rhombohedral AlFe₈Ti₃ in R3m, neutral Ti vacancy (next to 12 Fe and 4 Ti), 36 atoms per supercell by r²SCAN (remark: doubtful: the average over energy may be far from the value at the Fermi level itself, and can even change the other way) → density of states within about 0.4 eV of the Fermi energy 0.591 states/eV per atom
trigonal NbPtS₄ in P3̄m1 by GFN1-xTB (tight binding) (remark: doubtful: it relaxed to a cell whose proportions differ from the given one's by over 8%) → density of states within about 0.4 eV of the Fermi energy 0.784 states/eV per atom